Simulation summary

Crystal; Space group; System; Theory; Result
tetragonal AlCo₄Mn₃(116); I4/mmm, No. 139; -; r2SCAN; surface energy 2.42 J/m2
monoclinic VNiO₄; C2/c, No. 15; -; HSE06; volume 11.2 Å³/atom
Zr4Zn2O; C2/m; -; r2SCAN; volume 17.5 Å³/atom
triclinic Ba₃Ni₆V₂O₂₄As₄; P1, No. 1; -; r2SCAN; bulk modulus 71 GPa
trigonal Ti₉O₂N₄(10-12); P-3c1, No. 165; -; r2SCAN; work function 3.07 eV
AgMg2AlSe4; Pmn21; -; r2SCAN+rVV10; "shear modulus 17 GPa; Young's modulus 45 GPa"
tetragonal Cu₄TlS₃(001); P4/mmm, No. 123; -; r2SCAN; work function 3.62 eV
tetragonal InCu₂BS₄; I-4, No. 82; -; AFQMC on cohesion (with the RPA's size correction); "cohesive energy by AFQMC 4.06 eV per atom; share of the cohesive energy that comes from correlation 45 %"
YMn2Si2; I4/mmm; -; r2SCAN; magnetic moment 0.00 μB/atom
monoclinic Cr₂P₃O₁₁(100); Cc, No. 9; -; r2SCAN; work function 6.93 eV
CsAlO2; Fd-3m; -; diffusion Monte Carlo on cohesion (with LDA's fixed nodes); cohesive energy by diffusion Monte Carlo 5.28 eV per atom
orthorhombic TiAlFeO₅; Cmc2₁, No. 36; double counting: following, bands: pbesol, kelvin: 600; PBEsol+DMFT at 600 K with no U on the anions, paramagnetic; "paramagnet's gap by DMFT 1.73 eV; paramagnet's largest lasting local moment along one axis by DMFT 4.59 μB; largest instantaneous local moment along one axis by DMFT 4.63 μB"